When YScInN₃ (Imm2, orthorhombic) is calculated with PET-MAD-S 1.6+D3(BJ) (machine-learned potential), the formation enthalpy is -1.4 eV atom⁻¹.
We ran PBE on Cd₅S₂Se₂Te (I4̄m2, tetragonal) and found that its formation enthalpy is -0.6 eV atom⁻¹.